## clean (100)-oriented TiN surface, reaction [C5H7O2]* + Mo(NMe2)4 → NMe2* + [C5H7O2]Mo(NMe2)3* (Mo(NMe2)4 = tetrakis(dimethylamido)molybdenum) at a full inhibitor layer of acetylacetone (enol) (bound by Hacac → C5H7O2* + ½ H2; 3.4 per nm²), less one molecule per cell,, A = 1.78 nm² per cell
r2SCAN+rVV10 results
remark: an unconfirmed saddle; other bonds change too
net Bader charge of the reacting Ti atom at the TS: 1.93 e
net Bader charge of the reacting O atom at the TS: -1.21 e
net Bader charge of the reacting Mo atom at the TS: 2.26 e
net Bader charge of the reacting N atom at the TS: -1.16 e